Within transition-state theory on r²SCAN+rVV10 (no better than guessing on published processes), the initial uptake of Mo(C6H6)2 with no inhibitor on amorphous Si3N4 with NH2 and NH site densities of 4.3 and 4.3 nm⁻², respectively, vs. amorphous SiO2 with an OH site density of 4.1 nm⁻² (at 10 Pa precursor) (remark: this method missed its lab check on sticking probabilities; first steps on ideal surfaces, not a film's selectivity; one patch of a glass that a learned potential made; the limits are for a further step that takes 1 s or no time; the slab has a lower form; this approach missed its lab check on selectivity; uptake on Si3N4 may be too low; uptake on SiO2 may be too low) is found to have a lower limit of the base-10 logarithm of the rate of uptake on Si3N4 relative to that on SiO2 at 150 °C of -16.1, a lower limit of the base-10 logarithm of the rate of uptake on Si3N4 relative to that on SiO2 at 250 °C of -13.0, a lower limit of the base-10 logarithm of the rate of uptake on Si3N4 relative to that on SiO2 at 350 °C of -10.9, an upper limit of log10 of the uptake rate on Si3N4 over that on SiO2 at 150 °C of -9.4, an upper limit of log10 of the uptake rate on Si3N4 over that on SiO2 at 250 °C of -5.2 and an upper limit of log10 of the uptake rate on Si3N4 over that on SiO2 at 350 °C of -2.2.